Simulation summary

a-InGaZnO4 (low density, 5.53 g/cc), O atom (bonded to 3 In and 1 Zn; 3.33 Å from the defect) at interstitial H (charge -1; as H on metal; nearest metals In at 1.8 Å, In at 2.0 Å, In at 3.3 Å, Zn at 3.4 Å and Ga at 3.4 Å); r²SCAN (remark: not checked against measurements; a learned potential made the glass; usually not the lowest form at this charge; without the cell's charged background, about 0.2 eV higher per unit of positive charge; with the core hole its sign may differ); O 1s BE shift (initial state only) vs. mean O BE of the defect-free film 0.09 eV; initial-state oxygen 1s core-electron binding energy minus that of the same atom without the defect -0.09 eV
OH-terminated amorphous SiO2 (4.1 OH nm⁻²), reaction O-H* + MoO2Cl2 → O-MoO2Cl* + HCl at a full inhibitor layer of ethanol (bound by EtOH + OH* → C2H5O* + H2O; 3.4 per nm²), supercell area of 1.45 nm²; rev-vdW-DF2//r²SCAN+rVV10 (remark: not checked against measurements; one patch of a glass that a learned potential made; the slab has a lower form); apparent activation energy relative to the separated reactants 0.77 eV; transition-state energy relative to the adsorbed state 1.23 eV; ΔE_rxn (separated reactants → adsorbed products) 0.28 eV; overall energy change of reaction from isolated reactants to isolated products 0.15 eV